Computed values

HSE06 run on Ba2TaAs3 (barium tantalum arsenide) (Cmcm, #63) finished: density of states within about 0.4 eV of the Fermi level = 0.209 states/eV per atom
HSE06 run on Y2Sc2BBr5 (C2/m, #12), Se-for-Br substitution (next to 3 Sc and 1 Y), 1 in 15 (remark: doubtful: the average over energy may be far from the value at the Fermi level itself, and can even change the other way) finished: density of states within about 0.4 eV of the Fermi level = 0.294 states/eV per atom
SOGGA run on Sc6Sn2Si (scandium tin silicide) (P31m, #157) finished: density of states within about 0.4 eV of the Fermi level = 1.303 states/eV per atom
PBEsol run on Ti6RuAlC4 (P-6m2), neutral Ti vacancy (site 3 of 3), 48-atom cell finished: density of states within about 0.4 eV of the Fermi level = 0.423 states/eV per atom
OFR2 run on Co2N (cobalt nitride) (Pnnm, #58) finished: density of states within about 0.4 eV of the Fermi level = 0.922 states/eV per atom
HSEsol run on GaAl3PSb3 (R3m, #160) finished: density of states within about 0.4 eV of the Fermi level = 0.033 states/eV per atom
WC run on LaPd2Al4Si (lanthanum palladium aluminum silicide) (P4/nmm, #129), neutral Pd vacancy (8-fold site), 32-atom cell finished: density of states within about 0.4 eV of the Fermi level = 0.380 states/eV per atom
HSE06+D3(BJ) run on Hf2TiSe3Te3 (P3m1, #156), neutral Se vacancy (site 3 of 3), 36-atom cell finished: density of states within about 0.4 eV of the Fermi level = 0.213 states/eV per atom
r2SCAN run on full-Heusler MnCu2In, Re-for-Mn substitution, 1 in 8 finished: density of states within about 0.4 eV of the Fermi level = 0.308 states/eV per atom, spin polarisation near the Fermi level = -22.13 %, largest spin moment on one atom = 4.113 μB
HSE06 run on intermetallic HfPt4In (P2_1/m, #11), Ir-for-Pt substitution (next to 3 Hf, 1 In and 8 Pt), 1 in 16 finished: density of states within about 0.4 eV of the Fermi level = 0.324 states/eV per atom
rev-vdW-DF2 run on intermetallic TiAuAl2 (P4/mmm, #123), Zr-for-Ti substitution, 25% Zr finished: density of states within about 0.4 eV of the Fermi level = 0.464 states/eV per atom
r2SCAN run on Ru3Pd2Ni3Ge8 (Pm) finished: density of states within about 0.4 eV of the Fermi level = 0.287 states/eV per atom
r2SCAN run on Mg2MnIr5B2 (magnesium manganese iridium boride) (P4/mbm, #127), Pd-for-Ir substitution (4-fold site), 1 in 20 (remark: not the ground state) finished: density of states within about 0.4 eV of the Fermi level = 0.355 states/eV per atom, spin polarisation near the Fermi level = 22.50 %, net spin moment of the cell = 14.12 μB, largest spin moment on one atom = 3.573 μB
vdW-DF2 run on intermetallic V4CrMo4 (C2/m, #12) finished: density of states within about 0.4 eV of the Fermi level = 0.846 states/eV per atom, energy of mixing from V4Mo5 and V4Cr5 in the C2/m structure = 21.27 meV/atom
AM05 run on Ru6RhAl7 (P4/mmm), Ni substituting for Ru (site 3 of 3), 16.7% Ni finished: density of states within about 0.4 eV of the Fermi level = 0.614 states/eV per atom
PBEsol run on Y6FeSb2 (yttrium iron antimonide) (P-62m, #189) finished: density of states within about 0.4 eV of the Fermi level = 1.060 states/eV per atom, spin polarisation near the Fermi level = 4.35 %, largest spin moment on one atom = 1.242 μB
HSE06 run on Ta15Ru (Pm-3m), neutral Ta vacancy (site 4 of 4), 32-atom cell finished: density of states within about 0.4 eV of the Fermi level = 0.896 states/eV per atom
r2SCAN-L run on Nb5Si3 (P63/mcm), W substituting for Si, 16.7% W finished: density of states within about 0.4 eV of the Fermi level = 0.771 states/eV per atom
SCAN+rVV10 run on intermetallic TaW2Mo5 (I4/mmm, #139), neutral Mo antisite on the W site, 32-atom cell finished: density of states within about 0.4 eV of the Fermi level = 0.455 states/eV per atom
HSE06 run on intermetallic La2Pd4ZnAl3 (C222, #21), Y-for-La substitution, 1 in 8 (remark: doubtful: it relaxed to a cell whose proportions differ from the given one's by over 8%) finished: density of states within about 0.4 eV of the Fermi level = 0.444 states/eV per atom
LDA run on IrPt3Sb8 (R-3), Bi substituting for Sb (next to 3 Pt and 1 Sb), 12.5% Bi (remark: doubtful) finished: density of states within about 0.4 eV of the Fermi level = 0.419 states/eV per atom
r2SCAN run on Ag5Cu4 (P-3m1), neutral Cu vacancy (next to 3 Ag and 9 Cu), 36-atom cell finished: density of states within about 0.4 eV of the Fermi level = 0.278 states/eV per atom
r2SCAN+rVV10 run on intermetallic Rh2PtCuAl8 (C222, #21), neutral Cu antisite on the Pt site, 48-atom cell finished: density of states within about 0.4 eV of the Fermi level = 0.379 states/eV per atom
HSE06 run on intermetallic CaGa2Sn (Pnma, #62), Ge-for-Sn substitution, 1 in 8 finished: density of states within about 0.4 eV of the Fermi level = 0.197 states/eV per atom